First-principles data

Ca3LaPd4N4 (P4/mmm); r2SCAN+rVV10; volume 16.5 A^3/atom
ZrCuS2 (P3m1, no. 156); r²SCAN; hyperbolic bandwidth 0.09 eV; CIELAB chroma 8; L* 62; a* (redness/greenness) 0.00; CIELAB yellow-blue coordinate b* 8; smallest principal plasma frequency ħω_p 2.61 eV